DFT results

Rb2CdThSe4 in P2/m by DFT-PBEsol → aggregate shear-wave velocity V_S 1.612 km/s, θ_D from the mean sound velocity 171.9 K
Cu5PdSn2 in I4/mmm by PET-OMAD-S (machine-learned potential) → aggregate shear-wave velocity V_S 1.895 km/s, θ_D from the mean sound velocity 262.8 K
triclinic Br2Cu2HgI2 in P1 by DFT-PBEsol → aggregate shear-wave velocity V_S 1.194 km/s, θ_D from the mean sound velocity 128.6 K
orthorhombic HfMoTi2 in Immm by DFT-PBEsol → aggregate shear-wave velocity V_S 2.560 km/s, θ_D from the mean sound velocity 329.3 K
Sr3Ca3GeO8 in C2/m by rigid-ion Morse (force field) → aggregate shear-wave velocity V_S 3.549 km/s, θ_D from the mean sound velocity 471.6 K
tetragonal Al2Co in P4/mmm by DFT-HSE06 → aggregate shear-wave velocity V_S 4.160 km/s, θ_D from the mean sound velocity 566.1 K
Hf3Ru6InGa2 in Immm by MACE-MPA-0 (machine-learned potential) → aggregate shear-wave velocity V_S 2.893 km/s, θ_D from the mean sound velocity 382.2 K
monoclinic MnNb2O6 in C2/m by DFT-PBEsol → aggregate shear-wave velocity V_S 2.921 km/s, θ_D from the mean sound velocity 421.3 K
CdHg4Se2STe2 in Cm by Stillinger-Weber (force field) → aggregate shear-wave velocity V_S 1.550 km/s, θ_D from the mean sound velocity 167.4 K
B4P2AsSb in P-4m2 by DFT-PBEsol → aggregate shear-wave velocity V_S 5.197 km/s, θ_D from the mean sound velocity 714.4 K
BaSr2Cu3O6 in C2/m by MACE-MPA-0 (machine-learned potential) → aggregate shear-wave velocity V_S 3.209 km/s, θ_D from the mean sound velocity 437.7 K
tetragonal Al4AsSb3 in P-4m2 by DFT-PBEsol → aggregate shear-wave velocity V_S 2.728 km/s, θ_D from the mean sound velocity 299.1 K
In2Ga2Al3P7 in R3m by DFT-PBEsol → aggregate shear-wave velocity V_S 3.415 km/s, θ_D from the mean sound velocity 405.7 K
orthorhombic CdHg3SSeTe2 in Amm2 by DFT-PBEsol → aggregate shear-wave velocity V_S 1.336 km/s, θ_D from the mean sound velocity 143.5 K
triclinic CdHg5S2Se4 in P1 by MACE-MPA-0 (machine-learned potential) → aggregate shear-wave velocity V_S 1.364 km/s, θ_D from the mean sound velocity 147.8 K
tetragonal Br2CsF4GeRb in I-4m2 by HSE12s → aggregate shear-wave velocity V_S 1.135 km/s, θ_D from the mean sound velocity 125.8 K
monoclinic Co2NiRu2 in P2/m by MACE-MPA-0 (machine-learned potential) → aggregate shear-wave velocity V_S 3.575 km/s, θ_D from the mean sound velocity 511.2 K
orthorhombic Hg2Mg2STe3 in Pmm2 by DFT-PBEsol → aggregate shear-wave velocity V_S 1.516 km/s, θ_D from the mean sound velocity 161.4 K
orthorhombic Cd2MgTe4Zn in Pmm2 by DFT-PBEsol → aggregate shear-wave velocity V_S 1.688 km/s, θ_D from the mean sound velocity 177.2 K
tetragonal B2GaN2P in I-4m2 by DFT-PBEsol → aggregate shear-wave velocity V_S 6.143 km/s, θ_D from the mean sound velocity 951.4 K
orthorhombic CuH3Sr in Cmc2_1 by DFT-PBEsol → aggregate shear-wave velocity V_S 2.319 km/s, θ_D from the mean sound velocity 337.3 K
Mg2Cd2SeTe3 in Fmm2 by DFT-PBEsol → aggregate shear-wave velocity V_S 1.667 km/s, θ_D from the mean sound velocity 175.9 K
orthorhombic AlIrRuTa in Pmmm by DFT-PBEsol → aggregate shear-wave velocity V_S 2.704 km/s, θ_D from the mean sound velocity 368.6 K
orthorhombic NiPt2Y2 in Immm by DFT-PBEsol → aggregate shear-wave velocity V_S 1.715 km/s, θ_D from the mean sound velocity 215.3 K